Calculated properties

When an O atom (bonded to 1 Ga and 2 Zn; 3.65 Å from the defect) at interstitial H (charge +1; as a hydroxyl; nearest metals Zn at 2.3 Å, In at 2.5 Å, Zn at 2.8 Å, In at 2.9 Å and Zn at 3.1 Å) in amorphous InGaZnO4 (cooled at 270 K/ps) is calculated with HSE06 on r²SCAN geometries (remark: such values missed their lab check; a learned potential made the glass), the ¹⁷O QCC (C_Q) is 5.05 MHz.